Simulation summary

When cubic Y3Al5O12(110) covered by tetragonal ZrAl3(101) is calculated with r2SCAN+rVV10 (remark: this method failed a lab check: work of separation), the work of separation is 2.13 J/m².

We ran r2SCAN+rVV10 on chalcopyrite MgGeAs2(001) covered by cubic InP(100) and found that its work of separation is 1.94 J/m² and its interface dipole is 0.17 eV.

When tetragonal Pb2ZrTiO6(100) [perovskite (110)] covered by orthorhombic Sc2Te3(001) is calculated with r2SCAN+rVV10, the work of separation is 1.12 J/m² and the interface dipole is 1.89 eV.

When Ia-3d Y3Al5O12(110) on F-43m NbFeSb(110) is calculated with r2SCAN+rVV10, the work of separation is 1.80 J/m² and the interface dipole is -0.86 eV.

When I41md NbP(001) on Pmn21 Ag3PSe4(010) is calculated with r2SCAN+rVV10 (remark: this method failed a lab check: work of separation), the work of separation is 1.42 J/m².

When cubic SiC2N4(111) covered by tetragonal CoPt(101) is calculated with r2SCAN+rVV10 (remark: this method failed a lab check: work of separation), the work of separation is 1.06 J/m².

When trigonal GeO2(10-11) covered by tetragonal HfO2(100) is calculated with r2SCAN+rVV10, the work of separation is 1.68 J/m².

We ran r2SCAN+rVV10 on rhombohedral BiFeO3(11-20) covered by cubic ZnSe(110) and found that its work of separation is 0.91 J/m² and its interface dipole is 1.06 eV.

We ran r2SCAN+rVV10 on tetragonal NbP(001) covered by CaCu5-type ThIr5(10-10) (remark: the work of separation and contact potential missed their lab checks) and found that its work of separation is 3.35 J/m² and its contact potential is 0.96 eV.

When pyrochlore Ca2Ta2O7(100) covered by rhombohedral Bi(01-12) is calculated with r2SCAN+rVV10 (remark: this method failed a lab check: work of separation), the work of separation is 0.26 J/m².

When monoclinic MgV2O6(001) covered by trigonal SiO2(01-11) is calculated with r2SCAN+rVV10, the work of separation is 1.30 J/m² and the interface dipole is 0.93 eV.

We ran r2SCAN+rVV10 on orthorhombic BaAu2P4(001) covered by marcasite-type NiSb2(010) (remark: this method failed a lab check: work of separation) and found that its work of separation is 1.27 J/m².

We ran r2SCAN+rVV10 on trigonal SiO2(10-10) covered by cubic NaCl(110) and found that its work of separation is 0.17 J/m², its shortest distance across is 3.06 Å and its interface dipole is 0.25 eV.

We ran r2SCAN+rVV10 on W(110) on top of HfC(110) (rock salt structure) and found that its work of separation is 4.75 J/m², its work of adhesion (at most twice the metal's surface energy) is 4.75 J/m² and its contact angle is 78 degrees.

We ran r2SCAN+rVV10 on rhombohedral Sb2TeSe2(0001) covered by tetragonal NbAs(001) (remark: this method failed a lab check: work of separation) and found that its work of separation is 0.57 J/m².

We ran r2SCAN+rVV10 on 6H SiC(0001)B covered by tetragonal ZrO2(101) and found that its work of separation is 1.46 J/m² and its shortest distance across is 1.63 Å.

When Pt3Sn(111) on Si3N4(10−10) (α-silicon nitride structure) is calculated with r2SCAN+rVV10 (remark: this method failed its lab check), the work of separation is 2.16 J/m² and the work of adhesion (at most twice the metal's surface energy) is 2.16 J/m².

We ran r2SCAN+rVV10 on tetragonal TaP(001) covered by cubic ScPt3(110) (remark: the work of separation and contact potential missed their lab checks) and found that its work of separation is 3.34 J/m² and its contact potential is 0.41 eV.

When cubic Yb(100) covered by tetragonal NbP(001) is calculated with r2SCAN+rVV10 (remark: the work of separation missed its lab check), the work of separation is 2.09 J/m².

We ran r2SCAN+rVV10 on orthorhombic GeSe(001) covered by cubic Cu3VS4(110) and found that its work of separation is 0.36 J/m².

When orthorhombic AlInN2(100) [wurtzite (11-20)] covered by TaN(10-10) (P-62m) is calculated with r2SCAN+rVV10 (remark: this method failed a lab check: work of separation), the work of separation is 2.66 J/m².

When SiO2(001) (P41212) covered by cubic HoTe(100) is calculated with r2SCAN+rVV10 (remark: this method failed a lab check: work of separation), the work of separation is 0.95 J/m².

We ran r2SCAN+rVV10 on TaN(11-20) (P-62m) covered by marcasite-type CuSe2(101) and found that its work of separation is 0.49 J/m², its shortest distance across is 2.93 Å and its contact potential is 0.19 eV.

When Rh(111) on top of AlPO4(10−12) (berlinite structure) is calculated with r2SCAN+rVV10 (remark: this method failed a lab check: a work of adhesion's change between two substrates), the work of separation is 0.88 J/m², the work of adhesion (at most twice the metal's surface energy) is 0.88 J/m² and the contact angle is 132 degrees.